Calculations on La₂Th₄Pb₂C (No. 139) with r²SCAN+rVV10 (remark: the magnetic order is undecided) yield a net magnetization of 0.2 μ_B/atom.
With r2SCAN meta-GGA, we obtain for Lu₃SnN (No. 221) a net magnetization of 0.0 μ_B/atom.
With r2SCAN meta-GGA, we obtain for ScCr3S6 (R3) a net magnetization of 0.9 μ_B/atom.
Calculations on Sr₃Pb₂Mn₅O₁₅ (No. 148) with r²SCAN+U yield a net magnetization of 0.0 μ_B/atom.
Calculations on Rb2LiFeF6 (P-3m1) with r²SCAN+U yield a net magnetization of 0.0 μ_B/atom.
With r2SCAN meta-GGA, we obtain for Sr₂TaMoO₆ (No. 12) a net magnetization of 0.0 μ_B/atom.
With r2SCAN meta-GGA, we obtain for Lu2ScTl3 (P4/mmm) a net magnetization of 0.0 μ_B/atom.
Calculations on CsKSnI (No. 121) with r²SCAN+rVV10 yield a net magnetization of 0.0 μ_B/atom.
With r2SCAN meta-GGA, we obtain for CsYV₂O₇ (No. 160) a net magnetization of 0.0 μ_B/atom.
Calculations on SrCaCd (P42/mcm) with r2SCAN meta-GGA yield a net magnetization of 0.0 μ_B/atom.
With r2SCAN meta-GGA, we obtain for LiCuF4 (I4/mcm) a net magnetization of 0.0 μ_B/atom.
With r2SCAN meta-GGA, we obtain for Ta₈Ir (No. 148) a net magnetization of 0.0 μ_B/atom.
With DFT (PBEsol), we obtain for CaTi₂O₅ (No. 12) a net magnetization of 0.0 μ_B/atom.
Calculations on RbOH·2H₂O (No. 107) with r2SCAN meta-GGA yield a net magnetization of 0.0 μ_B/atom.
Calculations on Sr₅Cr₃Ru₃O₁₇ (No. 8) with r2SCAN meta-GGA yield a net magnetization of 0.0 μ_B/atom.
Calculations on Fe₄IrPtSi₂ (No. 115) with r2SCAN meta-GGA yield a net magnetization of 1.4 μ_B/atom.
With r²SCAN+rVV10, we obtain for cubic CsSnI₃ a net magnetization of 0.0 μ_B/atom.
With r²SCAN+rVV10, we obtain for NH4FeF4 (I-4c2) a net magnetization of 0.0 μ_B/atom.
Calculations on Rb₃YCl₆ (No. 84) with r²SCAN+rVV10 yield a net magnetization of 0.0 μ_B/atom.
With r²SCAN+rVV10, we obtain for Pr₂AlSb₄ (No. 115) (remark: 4f moments left out) a net magnetization of 0.0 μ_B/atom.
With DFT (PBE), we obtain for CeYAl2O6 (Pmc21) a net magnetization of 0.1 μ_B/atom.
Calculations on RbHgF₄ (No. 65) with HSE06 hybrid DFT yield a net magnetization of 0.0 μ_B/atom.
With HSE06 hybrid DFT, we obtain for In₂ThF₆ (No. 189) a net magnetization of 0.0 μ_B/atom.
Calculations on MgMn₃CoNi₃ (No. 47) with r2SCAN meta-GGA yield a net magnetization of 1.8 μ_B/atom.
With DFT (PBEsol), we obtain for TiMo2C2 (Pnma) a net magnetization of 0.0 μ_B/atom.
Calculations on pyrargyrite (Ag₃SbS₃) (No. 161) with r2SCAN meta-GGA yield a net magnetization of 0.0 μ_B/atom.
Calculations on Li2SiP2 (I-42d) with HSE06 hybrid DFT yield a net magnetization of 0.0 μ_B/atom.
With r2SCAN meta-GGA, we obtain for TaNb3Fe2B4 (Amm2) a net magnetization of 0.0 μ_B/atom.
Calculations on CsAuSe₃ (No. 15) with vdW-DF3-opt2 yield a net magnetization of 0.0 μ_B/atom.
With r2SCAN meta-GGA, we obtain for Hf3Ta2Ge3C (C2/m) a net magnetization of 0.0 μ_B/atom.
Calculations on B₂SeS₂ (No. 11) with r²SCAN+rVV10 yield a net magnetization of 0.0 μ_B/atom.
Calculations on Ra2CdBi2 (Ibam) with r²SCAN+rVV10 yield a net magnetization of 0.0 μ_B/atom.